1. Sn at the Rh(111)/TaN(0001) coincidence interface with Ta-terminated WC-type TaN, areal solute density 1/1.00 nm⁻², commensurate 16:13 surface cells, θ = 13.9°, ε(TaN) = 1.5%, 1.5%: r²SCAN (remark: not checked against measurements; an idealized interface, with no sites tried inside the TaN; the host has moments that may be an artifact; the conductor would break within itself first) free-surface segregation energy from a substitutional site in bulk Rh (negative if bound) (solute on the TaN fracture surface) -0.52 eV
2. Ti at the coherent interface of Rh(111) with Ru(0001), one solute atom per 0.75 nm², matched at 1:1 surface cells, rotated by 0°, Ru strained by -0.6% and -0.6%: r²SCAN (remark: not checked against measurements; an idealized interface, with no sites tried inside the Ru; the host has moments that may be an artifact; the conductor would break within itself first) free-surface segregation energy from a substitutional site in bulk Rh (negative if bound) (solute on the Ru fracture surface) 1.88 eV
3. Ag at the coincidence interface of Rh(111) with Al-terminated α-Al2O3(0001), one solute atom per 0.75 nm², matched at 3:1 surface cells, rotated by 30°, Al2O3 strained by -2.2% and -2.2%: r²SCAN (remark: not checked against measurements; an idealized interface, with no sites tried inside the Al2O3; the cell's two interfaces act on each other across the thin layer; the host has moments that may be an artifact) free-surface segregation energy from a substitutional site in bulk Rh (negative if bound) (solute on the Rh fracture surface) -1.07 eV